First-principles data

GeSi$_3$ (space group P-4m2), Ta-on-Ge substitution (TaGe), an ordered alloy
functional: DD-RSH-CAM
remark: this method missed its lab check on levels
classical barrier to nonradiative capture (electron capture at charge +1): 0.07 eV

alpha-quartz GeO$_2$, Y-on-Ge substitution (YGe)
functional: DD-RSH-CAM
remark: this method missed its lab check on levels
classical barrier to nonradiative capture (electron capture at charge 0): 0.93 eV